Compound, Symmetry, System, Theory, Remark, Result
PbTe2Zn, R3m, (0001) in-plane biaxial strain of +1%, rVV10, -, "hole mass (harmonic mean over directions) 0.344 m_e; energy relative to the unstrained cell 1.242 meV/atom; mean in-plane stress, positive in tension 0.546 GPa"
NiLu2S4, Fd-3m, -, MS-PBEl, not the ground state, formation energy -1.40 eV per atom
Au4Pb, I4/m, -, PET-OMAD-S (machine-learned potential), -, formation energy 0.02 eV per atom
In3Pt4Y2, P-3m1, -, PET-OMat-S (machine-learned potential), -, formation energy -0.78 eV per atom